HfCrSi [Pnma, #62] / hybrid DFT (HSE06) / DOS within ~0.4 eV of EF 0.313 states/eV per atom
Mg2In9Ga [P4/mmm, #123] / LDA (VWN) / DOS within ~0.4 eV of EF 0.474 states/eV per atom
V5Ru [Cmmm, #65] / LAK / DOS within ~0.4 eV of EF 0.988 states/eV per atom
HfZrC [P3m1] / r2SCAN+D3(BJ)-ATM / DOS within ~0.4 eV of EF 0.680 states/eV per atom
Sr2Pd4SnSb3 [P-4m2, #115], neutral Vac_Pd center (site 1 of 3), 30-atom cell / r2SCAN+SOC / DOS within ~0.4 eV of EF 0.478 states/eV per atom
CaGa2Sn [Pnma, #62] / hybrid DFT (HSE06) / DOS within ~0.4 eV of EF 0.196 states/eV per atom
Sc3Cu4Sn2 [P31m, #157], Zn_Cu center (9-fold site), 1 in 12 / N12 / DOS within ~0.4 eV of EF 0.578 states/eV per atom
Au2In3 [P-3m1, #164], Ag_Au center, 16.7% Ag / hybrid DFT (HSE06) / DOS within ~0.4 eV of EF 0.303 states/eV per atom
Hf2V3Fe [R-3m] / DFT (PBEsol) / DOS within ~0.4 eV of EF 1.046 states/eV per atom
In3BiTe2 [I4/mmm, #139] / DFT (r2SCAN) / DOS within ~0.4 eV of EF 0.336 states/eV per atom
Mg4In3 [P63/m], Si substituting for In, 8.33% Si / DFT (r2SCAN) / DOS within ~0.4 eV of EF 0.380 states/eV per atom
IrSn2 [Fm-3m, #225], Be_Sn center, 12.5% Be / MS-B86bl / DOS within ~0.4 eV of EF 0.489 states/eV per atom
Ti3VC2N2 [P4/mmm], neutral Ti vacancy (next to 4 C and 2 N), 32-atom cell / DFT (r2SCAN) / DOS within ~0.4 eV of EF 0.395 states/eV per atom
Hf2Si [I4/mcm, #140] / r2SCAN+rVV10 / DOS within ~0.4 eV of EF 0.394 states/eV per atom
Sc5Sn2Sb [I4/mcm], neutral Sb-on-Sn antisite, 32-atom cell / DFT (PBEsol) / DOS within ~0.4 eV of EF 1.139 states/eV per atom
RuRhNi2Cu8 [I4/mmm, #139] / hybrid DFT (HSE06) / DOS within ~0.4 eV of EF 0.363 states/eV per atom / electron spin polarization in an energy window around EF -26.21 % / largest single-site spin moment (m_max) 1.998 μB